gallium(III) nitride, interstitial Ni (Ni_{i}), charge +1, spin 1/2, about Cs symmetry, nucleus: Ga with 4 N at 1.94 to 1.95 Å, 3.92 Å from the atom with the most spin, mean of 2 alike by HSE06 hybrid DFT => quadrupole coupling eQVzz/h of ⁶⁹Ga 11.6 MHz, field-gradient asymmetry η 0.37, net spin on the atom (in its Voronoi cell) 0.007 electrons, net s spin on the atom (in its PAW sphere) 0.003 electrons, net p spin on the atom (in its PAW sphere) 0.005 electrons, net d spin on the atom (in its PAW sphere) 0.001 electrons
monoclinic gallia, F–vacancy complex (F_{O}–V_{Ga}), charge -1, spin 1/2, on the Ga site with 4 O at a mean 1.84 Å and the O site with 3 Ga at a mean 1.91 Å, about Cs symmetry, nucleus: Ga with 6 O at 1.96 to 2.04 Å, part of the defect, 3.71 Å from the atom with the most spin by r²SCAN on HSE06 geometries => quadrupole coupling eQVzz/h of ⁶⁹Ga 20.2 MHz, net spin on the atom (in its Voronoi cell) -0.001 electrons
monoclinic indium gallium zinc oxide (P2/m, #10), N–Si complex (N_{O}–Si_{Ga}), Ga and Zn ordered in rows, charge +1, spin 1/2, on the O site with 2 Ga and 2 Zn at a mean 2.03 Å, about C1 symmetry, nucleus: Ga with 4 O at 1.86 to 2.15 Å and 1 N at 1.99 Å, 1.99 Å from the atom with the most spin by r²SCAN on HSE06 geometries => quadrupole coupling eQVzz/h of ⁶⁹Ga 12.3 MHz, net spin on the atom (in its Voronoi cell) -0.009 electrons